Computed values

ZnGeN2 [Pmn21] was studied in mBJ, where its calculated electronic band gap equals 0.85 eV. Experimentally, ZnGeN2 (orthorhombic, Pna21) has a band gap of 3.3 eV.

SrTiO3 [Amm2] (+0.8% uniaxial strain along [100]) was studied in r2SCAN, where its calculated electronic band gap equals 2.31 eV. As measured, unstrained SrTiO3 (perovskite) has a band gap of 3.2 eV (approximate value).

Within PBE+D4, Cs2LiGaH4F2 [C2/m] (+1% uniaxial strain along [001]) is found to have a calculated electronic band gap of 2.54 eV.

Ti2TaC2Si [P6_3mc] (+0.75% biaxial strain in the (0001) plane) was studied in PBE, where its calculated electronic band gap equals 0.00 eV.

Within PBE+D3(BJ), MoSbBr [P-6m2] (at 2 GPa) is found to have a calculated electronic band gap of 0.00 eV.

ScGe2SbTe5 [P3m1] (+3% biaxial strain in the (0001) plane, other dimensions held) was studied in HSEsol, where its calculated electronic band gap equals 0.68 eV.

potassium metaantimonate (KSbO3) [Pnma] (+2.4% biaxial strain in the (100) plane) was studied in HSE06@PBE (remark: doubtful: a single step from semilocal orbitals may not be sound here), where its calculated electronic band gap equals 0.47 eV.

Within GW (G₀W₀@LDA), tetragonal BaTiO3 [P4mm] (-1% biaxial strain in the (001) plane) is found to have a calculated electronic band gap of 3.46 eV. Measurements on unstrained BaTiO3 (tetragonal, P4mm) find a band gap of 3.2 eV.

Sn2OF2 [C2/m] was studied in HSE06@PBE (remark: doubtful: the k-points may have missed a band edge, or a crossing of bands), where its calculated electronic band gap equals 3.25 eV.

Within HSE06@PBE, Al2BAs3 [P3m1] is found to have a calculated electronic band gap of 0.95 eV.

silicon (Si) [Pm-3m] (+2% biaxial strain in the (111) plane, other dimensions held) was studied in GFN1-xTB (tight binding), where its calculated electronic band gap equals 0.00 eV. As measured, unstrained Si (Fd-3m) has a band gap of 1.1 eV (bulk).

Ta3NbO10 [Pm] (+0.5% uniaxial strain along [001]) was studied in HSE06@PBE, where its calculated electronic band gap equals 3.73 eV.

Mn2P2S3Se3 [R3] (+1% biaxial strain in the (0001) plane) was studied in r²SCAN+rVV10, where its calculated electronic band gap equals 1.75 eV.

Within HSEsol, the titanium nickel aluminum phosphide Ti2Ni2AlP [R3m] is found to have a calculated electronic band gap of 0.66 eV.

CdSnGe2O7 [C2] (-1.6% biaxial strain in the (001) plane) was studied in HSE06@PBE, where its calculated electronic band gap equals 3.69 eV.

Within PBEsol, the magnesium zinc sulfide Mg3ZnS4 [Pm-3m] (-1.5% biaxial strain in the (001) plane) is found to have a calculated electronic band gap of 0.00 eV.

Within PBE0, GeTiO4 [Cmmm] is found to have a calculated electronic band gap of 3.55 eV.

TiSiO4 [I41md] (on the lattice of GeSiO4) was studied in PBE, where its calculated electronic band gap equals 1.67 eV.

the scandium indium aluminum nitride Sc4InAl3N8 [C2/m] was studied in PBE, where its calculated electronic band gap equals 1.07 eV.

Within HSE06@PBE, a freestanding sheet of tungsten diselenide (WSe2) is found to have a calculated electronic band gap of 2.09 eV.

Within HSE06, B2NAs [P-4m2] (+1% biaxial strain in the (110) plane) is found to have a calculated electronic band gap of 0.89 eV.

TiPdAgGa [F-43m] was studied in PBE, where its calculated electronic band gap equals 0.00 eV.

Within RPBE+SOC, the Au-Ag compound AuAg3 [Cmmm] is found to have a calculated electronic band gap of 0.00 eV.

the Pd-Al compound PdAl [R-3m] was studied in PBEsol+SOC, where its calculated electronic band gap equals 0.00 eV.

h-BN [P63/mmc] (-1% uniaxial strain along [11-20]) was studied in HSE06@PBE, where its calculated electronic band gap equals 4.86 eV. Experiment gives unstrained BN (hexagonal, P63/mmc) a band gap of 5.96 eV (indirect).

Within PBEsol, theta-aluminum oxide is found to have a calculated electronic band gap of 4.54 eV. Experimentally, Al2O3 (C2/m) has a band gap of 7.4 eV (θ).

CdZn4Te5 [I-4m2] was studied in B3LYP, where its calculated electronic band gap equals 1.92 eV.

Na2HPO4 [P21] (+1% uniaxial strain along [010]) was studied in PBEsol, where its calculated electronic band gap equals 4.82 eV.

Sn3SiC4 [P-43m] (+1.6% biaxial strain in the (001) plane) was studied in LAK, where its calculated electronic band gap equals 2.02 eV.

Within HSE06@PBE, NaLiTaNbO6 [C2] (-0.5% uniaxial strain along [001]) is found to have a calculated electronic band gap of 5.85 eV.

Within HSE06, a freestanding sheet of Hf2SSe3 is found to have a calculated electronic band gap of 1.51 eV.

Cd3Zn [Pm-3m] was studied in AM05, where its calculated electronic band gap equals 0.00 eV.